Calculated properties

1. LaMgSn2 (I-42m): r2SCAN meta-GGA net moment 0.0 μB per atom
2. ZrSn2 (Fddd, #70): r2SCAN+rVV10 elongation of the equilibrium shape 1.16, flatness of the equilibrium shape 1.01, share of the equilibrium shape on its main form of face 34 %, mean surface energy of the equilibrium shape 1.368 J/m², formation energy of a 5 nm particle -0.254 eV per atom, sphericity of the equilibrium shape 0.96